DFT results

Crystal, Symmetry, Method, Remark, Result
triclinic AlBeBaI7, P1, r²SCAN+rVV10, without LO-TO splitting, top optical phonon 477 cm-1
Cs2TlBiBr6, P4/m, r²SCAN+rVV10, -, energy of formation -1.3 eV/atom